First-principles data

[HSE06] Si dangling bond back-bonded to three N atoms near the interface of Si3N4 on the polar faces of Al0.25Ga0.75N, 1.0 Å into the amorphous Si3N4 from interface 2, the N face, (000-1), of Al0.25Ga0.75N against Si3N4, total charge 0, reaction: Si-H + H2O → Si-OH + H2 (remark: one path at one site in one model; not checked against measurements): initial-state energy EIS referenced to the isolated neutral passivated dangling bond and H2O(g) = 0.10 eV, energy of the transition state with respect to a lone neutral passivated site and a free H2O molecule = 1.87 eV, final-state energy relative to the isolated neutral passivated site and gas-phase H2O = 0.42 eV
[HSE06] Si(001)/SiO2 interface, Si dangling bond (backed by three Si, a centre of the Pb family) near the interface, 0.9 Å into the Si from interface 1, total charge 0, reaction: Si-Cl + H2O → Si-OH + HCl (remark: one path at one site in one model; not checked against measurements): initial-state energy EIS referenced to the isolated neutral passivated dangling bond and H2O(g) = 0.04 eV